Computed values

| Crystal | System | Theory | Remark | Photon energy at which the O K-edge absorption cross-section rises to 0.25 Mb (mean of 64 sites, 1 eV broadening, calibrated on the experimental ZnO peak) [eV] | Lowest site-resolved O K-edge NEXAFS onset (64 sites, threshold of 0.25 Mb, spectra broadened by 1 eV and calibrated to the experimental peak of ZnO) [eV] | Highest site-resolved O K-edge NEXAFS onset (64 sites, threshold of 0.25 Mb, spectra broadened by 1 eV and calibrated to the experimental peak of ZnO) [eV] | 1σ spread in the O K-edge onset energy across 64 sites [eV] | Mean E_onset at the O K edge (8 sites bonded to 2 Ga + 1 Zn, threshold 0.25 Mb, broadening 1 eV, calibrated to expt. ZnO peak) [eV] |
|---|---|---|---|---|---|---|---|---|
| amorphous InGaZnO4 (cooled at 3 K/ps) | random O atom, defect-free | r2SCAN with half a core hole | such values missed their lab check; a learned potential made the glass | 532.16 | 531.06 | 533.64 | 0.58 | 532.73 |